First-principles data

At the DD-PBE0 on HSE06 geometries level, a vacancy on the phosphorus sublattice in zinc-blende InP [No. 216] (charge +2, spin 1/2, about C3v symmetry, nucleus: P with 4 In at 2.51 to 2.59 Å, 2.51 Å from the atom with the most spin, mean of 6 alike) (remark: this charge is never the stable one; the isotropic part lacks core polarization) shows an A_iso(³¹P) of 6.09 MHz and a ³¹P dipolar HFC A_dip (A∥ = A_iso + 2A_dip) of 4.95 MHz.
At the PBEsol on HSE06 geometries level, a hydrogen interstitial in zinc-blende GaP (charge 0, spin 1/2, about C3v symmetry, nucleus: P with 4 Ga at 2.35 to 2.36 Å, 4.52 Å from the atom with the most spin, mean of 6 alike) (remark: this charge is never the stable one; the isotropic part lacks core polarization; in a test radical the isotropic part was over 25% off the all-electron value) shows an A_iso(³¹P) of 12.1 MHz and a ³¹P dipolar HFC A_dip (A∥ = A_iso + 2A_dip) of 2.07 MHz.
At the PBEsol on HSE06 geometries level, P on Si's site next to interstitial H in alpha-quartz SiO2 [P3221] (charge -1, spin 1/2, about C1 symmetry, nucleus: P with 1 H at 1.44 Å and 4 O at 1.67 to 1.77 Å, part of the defect and with the most spin) (remark: this charge is never the stable one; the isotropic part lacks core polarization; in a test radical the isotropic part was over 25% off the all-electron value) shows an A_iso(³¹P) of 2414 MHz and a ³¹P dipolar HFC A_dip (A∥ = A_iso + 2A_dip) of 133 MHz.
According to r2SCAN on HSE06 geometries, a complex of a hydrogen interstitial and a phosphorus-for-silicon substitution in beta-N4Si3 (charge -1, spin 1/2, about C1 symmetry, nucleus: P with 2 N at 1.74 to 1.76 Å, part of the defect and with the most spin) (remark: this charge is never the stable one; the isotropic part lacks core polarization) has an A_iso(³¹P) of 423 MHz and a ³¹P dipolar HFC A_dip (A∥ = A_iso + 2A_dip) of 270 MHz.